Computed values

[TPSS] trigonal CuAl2CGe in P3m1: D(E) averaged from about 0.2 eV below to about 0.2 eV above E_F = 0.253 states/eV per atom
[GGA-PBEsol] tetragonal Ba2GaTaO6 in P4/mmm: total (electronic + ionic) dielectric constant = 48
[GGA-PBE] tetragonal RuIr in P4/mmm (remark: without LO-TO splitting): highest optical phonon frequency at Γ = 170 cm-1
[r²SCAN] CaH2O2, 2D sheet (remark: without LO-TO splitting): highest optical phonon frequency at Γ = 3879 cm-1